First-principles data

- Ta2Cu (space group P4/mmm): PET-OMat-S (machine-learned potential) bulk modulus 165 GPa
- Ta2WCo9 (space group R3m), +1.5% [11-20] uniaxial strain: GGA-PBEsol ⟨ε_⊥⟩ -0.403 %
- TiSi2O6 (space group C222), at 4 GPa: GGA-PBE calculated energy gap 4.30 eV
- MgCdZn2S4 (space group P3m1), +0.5% biaxial strain in the (0001) plane: GGA-PBEsol minimum optical phonon frequency ω_min at the Γ point (imaginary modes negative) 37.84 cm⁻¹, mean clamped-ion dielectric constant 5.530, direction-averaged n(0) 2.352
- Y2InN3 (space group Immm): GGA-PBE atomic volume 14.2 Å³ per atom
- Sc3InAlN5 (space group R3m), +2% uniaxial strain along [1-100], other dimensions held: GGA-PBE mean nearest-neighbor separation 2.226 Å, distance from scandium to the closest atom in its first coordination shell 2.240 Å, longest Sc–X distance (X = first-shell neighbor) 2.287 Å
- HfZrSiGe (space group Pmma), lattice parameters set to HfTiSiGe values: GGA-PBE D(E) averaged from about 0.4 eV below to about 0.4 eV above E_F 0.448 states/eV per atom
- Ti2CoAl3 (space group Pmm2): GGA-PBEsol atomic volume 14.4 Å³ per atom
- rock-salt ZrN (space group Fm-3m), -2.4% uniaxial strain along [110]: LDA calculated energy gap 0.00 eV; vs lab value: unstrained ZrN (NaCl type, Fm-3m): band gap = 0 eV (a metal, no gap)
- InAlO3 (space group P63/mmc), biaxial ε_∥ = -1%, (10-10) plane: r²SCAN (remark: doubtful) harmonic average of the effective mass of holes over crystal directions 1.440 m₀
- HfNbNi6 (space group P-6m2), lattice parameters set to HfZrNi6 values: GGA-PBEsol calculated energy gap 0.00 eV
- Ga6PN5 (space group P31m), +1% biaxial strain in the (0001) plane: HSE06@PBE calculated energy gap 2.38 eV
- Sc4GeAlC2 (space group P-6m2), +1.5% [0001] uniaxial strain: PET-OMat-S (machine-learned potential) atomic volume 17.5 Å³ per atom
- Ba2Mn3As2O2 (space group I-4m2), -1% [110] uniaxial strain: HSE largest local magnetic moment (spin contribution) 3.959 Bohr magnetons
- TiMoTe4, sheet: optB88-vdW D(E) averaged from about 0.2 eV below to about 0.2 eV above E_F 0.709 states/eV per atom
- Sr2TiNbO6 (space group P4/mmm), on the lattice of Sr2HfNbO6: GGA-PBEsol calculated energy gap 0.00 eV
- HgZnGaSb2 (space group P2/m): PET-OMat-S (machine-learned potential) atomic volume 27.3 Å³ per atom
- indium(III) iodide, two-dimensional (2D) nanosheet: GGA-PBEsol harmonic average of the effective mass of holes over crystal directions 0.582 m₀
- TiSiO4 (space group P2), +1.5% uniaxial strain along [001]: SevenNet-l3i5 (machine-learned potential) atomic volume 17.0 Å³ per atom
- CaB2VO6 (space group P-1): PBE+U net magnetic moment μ 0.10 μ_B/atom
- Al8Se5S3 (space group P3m1): HSE06@PBE calculated energy gap 1.93 eV
- PbSi2N4 (space group I-42d): r²SCAN C33 195.3 GPa, C44 133.3 GPa, Poisson's ratio (Voigt–Reuss–Hill average) 0.298, longitudinal wave velocity of the polycrystalline aggregate 6.901 km s⁻¹, speed of sound (shear waves, polycrystal) 3.700 km s⁻¹, Debye temperature from elastic constants 541.5 K
- AlB2-type scandium diboride (space group P6/mmm): r²SCAN a 3.146 Å, c lattice constant 3.535 Å, volumetric mass density 3.649 g/cc, mean nearest-neighbor separation 2.056 Å; vs lab value: a = 3.146, c = 3.517 Å (AlB2 type), density = 3.67 g/cm³ (AlB2 type, 298 K)
- RhCo (space group P-6m2): GGA-PBE net magnetic moment μ 1.23 μ_B/atom